Formula & System & Theory & Remark & Effective correlation energy U_eff at charge state -1 [eV] \\
\hline
interstitial O near the interface of orthorhombic HfO2(100) on amorphous SiO2 & 6.2 Å into the amorphous SiO2 from interface 2, bonded to 2 Si at charge 0, bonded to 2 Si at charge -2 & DFT-r2SCAN & one site in one model; the defect moves or rebonds away from this site; its depth differs with its charge; the same calculation in HSE06 missed its lab check & -0.44 \\